Formula	Space group	System	Functional	Remark	E_f [eV]
barium beryllium oxide (BaBe₃O₄)	P6̄2c, #190	neutral missing beryllium atom (V_Be) (3-fold site), 64-atom cell, from the pure elements	PET-OMat-S (machine-learned potential)	-	7.1
ordered Zr₀.₅Ti₀.₅S₂	P3̄m1, #164	neutral missing zirconium atom (V_Zr), 24-atom cell, from the pure elements	SevenNet-l3i5 (machine-learned potential)	doubtful: it includes the strain energy of another functional's geometry	8.2
B20 CoGe	-	neutral missing germanium atom (V_Ge), 32-atom cell, Co-rich	PBEsol	doubtful: it includes the strain energy of another functional's geometry	1.7
Ta-W compound Ta₃W₄	R3, #146	neutral tungsten antisite on the tantalum site (W_Ta), 35-atom cell, W-rich	optB88-vdW	doubtful: it includes the strain energy of another functional's geometry	-0.3
SnSi3	R3m	neutral Cu interstitial, 28-atom cell, Si-rich	LDA	doubtful: it includes the strain energy of another functional's geometry	1.3
barium scandium tantalum oxide (Ba₂ScTaO₆)	P4/mmm, #123	neutral copper interstitial (Cuᵢ), 30-atom cell, from the pure elements	MACE-MPA-0+D3(BJ) (machine-learned potential)	-	4.7
CdMgSSe	R3m, #160	neutral hydrogen interstitial (Hᵢ), 28-atom cell, from the pure elements	PET-OMAD-S (machine-learned potential)	-	1.2
coloradoite (HgTe)	-	neutral missing tellurium atom (V_Te), 32-atom cell, Te-rich	PET-OMat-S (machine-learned potential)	-	1.3
HfTiS₂Se₂	P2/m, #10	neutral missing titanium atom (V_Ti), 24-atom cell, from the pure elements	PET-OMat-S (machine-learned potential)	doubtful: it includes the strain energy of another functional's geometry	6.2
Rh2O3(II)-type In₂O₃	-	neutral lithium interstitial (Liᵢ), 40-atom cell, O-rich	r2SCAN	-	0.4
indium gallium aluminum oxide (In₂GaAlO₄)	P3̄m1, #164	neutral missing gallium atom (V_Ga), 32-atom cell, from the pure elements	MACE-MPA-0 (machine-learned potential)	-	5.9
YScInN3	I4mm	neutral Sc vacancy, 30-atom cell, from the pure elements	PET-OMat-S (machine-learned potential)	-	8.1
Hf₂ZrCN₂	Imm2, #44	neutral missing hafnium atom (V_Hf) (site 1 of 2), 30-atom cell, from the pure elements	r2SCAN	-	3.9
MoSSe	P6̄m2, #187	neutral interstitial selenium (Seᵢ), 36-atom cell, from the pure elements	MACE-MPA-0 (machine-learned potential)	doubtful: it includes the strain energy of another functional's geometry	3.2
ordered Hf₀.₂₅Zr₀.₇₅S₂	P1, #1	neutral fluorine interstitial (Fᵢ), 24-atom cell, from the pure elements	PBE	doubtful: it includes the strain energy of another functional's geometry	-1.6
InAlAsSb	P3m1	neutral As vacancy, 36-atom cell, from the pure elements	PET-MAD-S 1.6 (machine-learned potential)	-	2.9